When an isolated sheet of Mo1 Se1 Te1 (P6<sub>3</sub>mc) (number of layers: 2) is calculated with r2SCAN+D3(BJ), the calculated smallest direct gap is 0.738 eV.
We ran HSE06 on the (010) surface of LiCaGaN2 (P21/c) (13.8 Å film) and found that its calculated smallest direct gap is 2.783 eV.
When the (001) Ca2 O4 Si1 surface (C2/c) (5.9-Å-thick slab) is calculated with HSE06, the calculated smallest direct gap is 5.342 eV.
We ran PBEsol on the (110) surface of K2PdF4 (C2/m) (5.0 Å film) and found that its calculated smallest direct gap is 1.974 eV.
We ran r2SCAN on the (110) Ba4 O1 P2 surface (Cmce) (9.7-Å-thick slab) and found that its calculated smallest direct gap is 1.239 eV.
We ran HSE06 on a (010)-oriented film of Cu2 S3 Sn1 (about 11 Å thick, orientation given in the ordered crystal's axes, with tellurium in place of the outermost sulfur) (remark: doubtful) and found that its calculated smallest direct gap is 0.373 eV.
When the (010) Ag1 Hg1 I1 S1 surface (P2<sub>1</sub>2<sub>1</sub>2<sub>1</sub>) (3.8-Å-thick slab) is calculated with LDA, the calculated smallest direct gap is 2.038 eV.
We ran PBEsol on the (110) surface of chalcopyrite CuBSe2 (I-42d) (9.3 Å film) and found that its calculated smallest direct gap is 1.145 eV.
We ran HISS on the (001) surface of Sr2SiO4 (Fddd) (6.4 Å film) and found that its calculated smallest direct gap is 5.704 eV.
We ran HSE06 on the (010) Al1 As5 B1 Ga3 surface (Cm) (3.9-Å-thick slab) and found that its calculated smallest direct gap is 2.436 eV.
We ran HSE06 on the (10-10) Ca1 Cd1 Cs2 I6 surface (P-3m1) (14.3-Å-thick slab) and found that its calculated smallest direct gap is 3.561 eV.
We ran HSE06 on the (100) Ga1 In1 N1 Sb1 surface (Pmn2<sub>1</sub>) (11.5-Å-thick slab) and found that its calculated smallest direct gap is 0.853 eV.
We ran HSE12 on an isolated sheet of Bi1 F1 S1 (P3m1) (1L nanosheet) and found that its calculated smallest direct gap is 3.297 eV.
We ran HSE06+D3(BJ) on Ge1 In1 Te3 (P-31m) and found that its calculated smallest direct gap is 1.331 eV.
We ran r2SCAN on Cd2 Se1 Te2 Zn1 (I-4m2) and found that its calculated smallest direct gap is 1.082 eV.
When the (010) surface of Cu2HgSiS3Se (Cm) (7.8 Å film) is calculated with r2SCAN+D3(BJ), the calculated smallest direct gap is 1.441 eV.